Formula; System; Method; Computed widest gap near the Fermi level [eV]; Computed gap between filled and empty levels [eV]; experiment
chalcopyrite GaCuTe2; Al_Ga, 1/10 substitution; WC; 0.343; 0.343; undoped GaCuTe2 (chalcopyrite, I-42d): band gap = 1.23 eV